Computed values

the gas-phase ion-pair formation e⁻ + InMe(OAc) → InMe⁺ + OAc⁻ + e⁻ / B2GP-PLYP-D3(BJ)//ωB97X-D3(BJ) (remark: not checked against measurements) / thermochemical threshold energy at 0 K: 7.00 eV
rutile TiO2 with 5 Hf for Ti in 8 formula units, one quasi-random cell, stress-free, space group Imm2, the ideal rutile cell's axes a ≤ b / r2SCAN+rVV10 (remark: not checked against measurements; the cell is polar, so this may be a frozen ferroelectric's response; undoped rutile TiO2 comes out much too soft; includes local shifts around the defects) / ionic polarization from formal charges: 9.5 μC/cm²